DFT results

r2SCAN predicts that a neutral Te-on-Sn antisite (6-fold site) in SrSn2Te3 [Pmc21] (24-atom cell, from the pure elements) has a formation energy of 1.5 eV.
r2SCAN gives the (10-10) hexagonal Y2RhGa3 surface [P6_3/mmc] (4.7 Å film) a mean distance to the nearest neighbour of 2.767 Å, a distance between the film's outermost nuclei of 3.588 Å and a shortest distance between two atoms of 2.590 Å.
PBEsol gives In substituting for Cd (site 2 of 3) in triclinic Cd3Zn3SeTe5 [P1] (1 in 6) a computed widest gap near the Fermi level of 0.297 eV and a computed gap between filled and empty levels of 0.000 eV.
HSE06 gives TlCuMnSe2 [I-4m2] (remark: not the ground state) a computed widest gap near the Fermi level of 1.333 eV, a computed gap between filled and empty levels of 1.333 eV and a largest spin moment on one atom of 4.406 μB.
r2SCAN predicts that VMo5 [Cmmm] has a density of states within about 0.2 eV of the Fermi level of 0.501 states/eV per atom.
HSE03 predicts that the (11-20) hexagonal gadolinium oxysulphide surface [P-3m1] (3.8 Å film) has a largest spin moment on one atom of 6.882 μB.
MGGAC predicts that the (100) tetragonal MnPdNiGa surface [I-4m2] (3.8 Å film) has a computed band gap of 0.0 eV.
r2SCAN predicts that tetragonal Sc2S [P4/nmm] has a volume of 21 Å³ per atom.
HSE06 gives C substituting for N (site 2 of 3) in monoclinic In4N3P [Pm] (1 in 12) (remark: doubtful) a net spin moment of the cell of 0.000 μB and a largest spin moment on one atom of 0.000 μB.
MEAM (force field) gives TiV2 [P63/mmc] an elastic constant C44 of 57.56 GPa, a Poisson's ratio (Hill average) of 0.325, a longitudinal speed of sound in a polycrystal of 6.524 km/s, a transverse speed of sound in a polycrystal of 3.324 km/s and an elastic Debye temperature of 450.3 K.
optB88-vdW predicts that neutral Hf on the Ge site in rhombohedral HfGe3Si2N8 [R3m] (28-atom cell, from the pure elements) (remark: doubtful: it includes the strain energy of another functional's geometry) has a formation energy of -3.0 eV.
r2SCAN predicts that rhombohedral Ru2Ir2Co [R3m] (remark: doubtful) has a formation energy of 0.1 eV per atom.
rev-vdW-DF2 predicts that V2Mo2S4TeSe3 [Pm] has a magnetic moment of 0.1 μB per atom.
r2SCAN predicts that the (110) orthorhombic CdHgSeTe surface [Pmc2_1] (7.7 Å film) has an electron affinity of 4.2 eV.
BEEF-vdW predicts that the (11-20) rhombohedral Ti2Mo3 surface [R-3m] (8.8 Å film) (remark: doubtful: it includes the strain energy of another functional's geometry) has a surface energy of 2.4 J/m².
PET-MAD-S 1.6+D3(BJ) (machine-learned potential) predicts that monoclinic Hg7BiO8 [Cm] (close pair) has an interaction energy of the pair (negative for attraction) of 0.032 eV.